First-principles data

Calculations on Tl2Tc3Se6 in C2/c with DFT-HSE06 yield a theoretical least direct gap of 1.54 eV.

Calculations on Ca₂MgAs₂ in #36 with DFT-HSE06 yield a theoretical least direct gap of 2.16 eV.

With DFT-HSE06, we obtain for AcOI in P4/nmm a theoretical least direct gap of 4.80 eV.

With DFT-HSE06, we obtain for (H3O)Cl in R3m a theoretical least direct gap of 6.82 eV.